According to DFT (r2SCAN), AuRb₄Br₃ (space group Cmmm) has a crystallographic density Dx of 3.872 g/cm3, an average nearest-neighbour interatomic distance of 3.462 angstrom, a unit cell dimension a of 9.829 angstrom, a b-axis length of 13.88 angstrom, a c-axis length of 4.897 angstrom and an average distance between Rb and its 6 nearest neighbours of 3.469 angstrom.

At the DFT (r2SCAN) level, V2PdCu (space group P4/mmm) shows a crystallographic density Dx of 8.575 g/cm3, an average nearest-neighbour interatomic distance of 2.618 angstrom, a unit cell dimension a of 2.622 angstrom, a c-axis length of 7.660 angstrom and an average Pd-site bond length (12 nearest neighbors) of 2.684 angstrom.

According to DFT (r2SCAN), IrVHf₂O₈ (space group Cmm2) has a crystallographic density Dx of 8.864 g/cm3, an average nearest-neighbour interatomic distance of 1.939 angstrom, a unit cell dimension a of 6.642 angstrom, a b-axis length of 6.688 angstrom, a c-axis length of 6.142 angstrom and an average V-site bond length (6 nearest neighbors) of 1.906 angstrom.

According to DFT (r2SCAN), Al₅Cu (space group C2/m) has a crystallographic density Dx of 3.630 g/cm3, an average nearest-neighbour interatomic distance of 2.741 angstrom, a unit cell dimension a of 4.785 angstrom, a b-axis length of 8.331 angstrom, a c-axis length of 4.825 angstrom and an interaxial angle β in the conventional cell of 109.3 deg.

At the DFT (r2SCAN) level, Co9CuPd2 (space group Immm) shows a crystallographic density Dx of 9.532 g/cm3, an average nearest-neighbour interatomic distance of 2.508 angstrom, a unit cell dimension a of 3.612 angstrom, a b-axis length of 7.141 angstrom, a c-axis length of 10.90 angstrom and an average distance between Pd and its 12 nearest neighbours of 2.567 angstrom.

At the DFT (r2SCAN) level, CsRb2KF4 (space group Imm2) shows a crystallographic density Dx of 3.720 g/cm3, an average nearest-neighbour interatomic distance of 2.616 angstrom, a unit cell dimension a of 3.785 angstrom, a b-axis length of 6.998 angstrom, a c-axis length of 14.12 angstrom and an average K-site bond length (4 nearest neighbors) of 2.480 angstrom.

At the hybrid DFT (HSE06) level, ZnLi₂SiS₂Te₂ (space group C2) shows a crystallographic density Dx of 3.777 g/cm3, an average nearest-neighbour interatomic distance of 2.338 angstrom, a unit cell dimension a of 13.03 angstrom, a b-axis length of 5.682 angstrom, a c-axis length of 5.509 angstrom and an interaxial angle β in the conventional cell of 113.1 deg.

According to DFT (r2SCAN), V₂BiScO₈ (space group I4̄m2) has a crystallographic density Dx of 5.116 g/cm3, an average nearest-neighbour interatomic distance of 1.808 angstrom, a unit cell dimension a of 7.077 angstrom, a c-axis length of 6.272 angstrom, an average distance between Bi and its 8 nearest neighbours of 2.405 angstrom and an average distance between Sc and its 8 nearest neighbours of 2.293 angstrom.

According to DFT (r2SCAN), Sc₆Ni₃RhCo₂ (space group Immm) has a crystallographic density Dx of 5.939 g/cm3, an average nearest-neighbour interatomic distance of 2.700 angstrom, a unit cell dimension a of 4.454 angstrom, a b-axis length of 6.268 angstrom, a c-axis length of 13.35 angstrom and an average Sc-site bond length (14 nearest neighbors) of 2.903 angstrom.

According to DFT (PBEsol), SiPtO₄ (space group P2/m) has a crystallographic density Dx of 8.512 g/cm3, an average nearest-neighbour interatomic distance of 1.822 angstrom, a unit cell dimension a of 4.350 angstrom, a b-axis length of 2.912 angstrom, a c-axis length of 4.423 angstrom and an interaxial angle β in the conventional cell of 90.27 deg.

At the DFT (r2SCAN) level, HfO₂ (space group Pa3̄) shows a crystallographic density Dx of 10.18 g/cm3, an average nearest-neighbour interatomic distance of 2.106 angstrom, a unit cell dimension a of 5.160 angstrom and an average Hf-site bond length (6 nearest neighbors) of 2.106 angstrom. In the lab, HfO2 (tetragonal, P42/nmc) shows a density of 10 g/cm³.

According to DFT (r2SCAN), Ag₃As (space group Pmmn) has a crystallographic density Dx of 9.298 g/cm3, an average nearest-neighbour interatomic distance of 2.873 angstrom, a unit cell dimension a of 4.756 angstrom, a b-axis length of 5.798 angstrom, a c-axis length of 5.162 angstrom and an average As-site bond length (12 nearest neighbors) of 2.931 angstrom.

At the DFT (r2SCAN) level, chalcopyrite InAgSe₂ (space group I4̄2d) shows a crystallographic density Dx of 5.627 g/cm3, an average nearest-neighbour interatomic distance of 2.621 angstrom, a unit cell dimension a of 6.151 angstrom, a c-axis length of 11.87 angstrom and an average distance between Ag and its 4 nearest neighbours of 2.658 angstrom. In the lab, it shows a density of 5.81 g/cm³ (chalcopyrite, X-ray) and a = 6.095, c = 11.69 Å (chalcopyrite, 298 K).

At the DFT (r2SCAN) level, AlIn₃P₂N₂ (space group Cmm2) shows a crystallographic density Dx of 5.122 g/cm3, an average nearest-neighbour interatomic distance of 2.160 angstrom, a unit cell dimension a of 7.424 angstrom, a b-axis length of 7.639 angstrom, a c-axis length of 5.275 angstrom and an average N-site bond length (4 nearest neighbors) of 2.175 angstrom.

According to DFT (r2SCAN), Ga₂Al₄Ca₃ (space group P6̄2m) has a crystallographic density Dx of 3.132 g/cm3, an average nearest-neighbour interatomic distance of 2.848 angstrom, a unit cell dimension a of 7.059 angstrom, a c-axis length of 4.516 angstrom and an average Ga-site bond length (9 nearest neighbors) of 2.963 angstrom.

According to DFT (r2SCAN), NbAl3 (space group Pm-3m) has a crystallographic density Dx of 4.600 g/cm3, an average nearest-neighbour interatomic distance of 2.810 angstrom, a unit cell dimension a of 3.974 angstrom and an average Nb-site bond length (12 nearest neighbors) of 2.810 angstrom. As measured, NbAl3 (I4/mmm) has a density of 4.5 g/cm³.

At the r2SCAN+D3(BJ) level, W₃VSe₇Te (space group P3m1) shows a crystallographic density Dx of 8.448 g/cm3, an average nearest-neighbour interatomic distance of 2.536 angstrom, a unit cell dimension a of 3.334 angstrom, a c-axis length of 26.20 angstrom and an average V-site bond length (6 nearest neighbors) of 2.488 angstrom.

According to DFT (r2SCAN), ZrNi6P4 (space group P-6m2) has a crystallographic density Dx of 7.210 g/cm3, an average nearest-neighbour interatomic distance of 2.286 angstrom, a unit cell dimension a of 6.551 angstrom, a c-axis length of 3.515 angstrom and an average Zr-site bond length (12 nearest neighbors) of 2.811 angstrom.

According to DFT (r2SCAN), Ta₂C (space group R3̄m) has a crystallographic density Dx of 14.83 g/cm3, an average nearest-neighbour interatomic distance of 2.178 angstrom, a unit cell dimension a of 3.110 angstrom, a c-axis length of 15.00 angstrom and an average Ta-site bond length (3 nearest neighbors) of 2.178 angstrom. Experimentally, Ta2C (hexagonal) has a density of 15 g/cm³ (theoretical (fully dense)).

At the DFT (r2SCAN) level, La3YSc2Se3S3 (space group Cm) shows a crystallographic density Dx of 5.484 g/cm3, an average nearest-neighbour interatomic distance of 2.742 angstrom, a unit cell dimension a of 6.925 angstrom, a b-axis length of 11.99 angstrom, a c-axis length of 7.156 angstrom and an interaxial angle β in the conventional cell of 108.8 deg.

According to DFT (PBEsol), PtCuSb2 (space group P-3m1) has a crystallographic density Dx of 10.51 g/cm3, an average nearest-neighbour interatomic distance of 2.668 angstrom, a unit cell dimension a of 4.195 angstrom, a c-axis length of 5.207 angstrom and an average Pt-site bond length (8 nearest neighbors) of 2.700 angstrom.

At the DFT (r2SCAN) level, BeAg2SnTe4 (space group I-42m) shows a crystallographic density Dx of 5.841 g/cm3, an average nearest-neighbour interatomic distance of 2.598 angstrom, a unit cell dimension a of 6.087 angstrom, a c-axis length of 13.10 angstrom and an avg. 1NN shell distance (Te site) of 2.486 angstrom.

At the r2SCAN+rVV10 level, VWSe₂Te₂ (space group P3m1) shows a crystallographic density Dx of 7.749 g/cm3, an average nearest-neighbour interatomic distance of 2.581 angstrom, a unit cell dimension a of 3.443 angstrom, a c-axis length of 13.52 angstrom and an average W-site bond length (6 nearest neighbors) of 2.633 angstrom.

According to r2SCAN+rVV10, Pt2InF8 (space group C2/m) (remark: doubtful: two programs disagree under rVV10) has a crystallographic density Dx of 7.121 g/cm3, a unit cell dimension a of 8.204 angstrom, a b-axis length of 7.013 angstrom and an interaxial angle β in the conventional cell of 106.7 deg.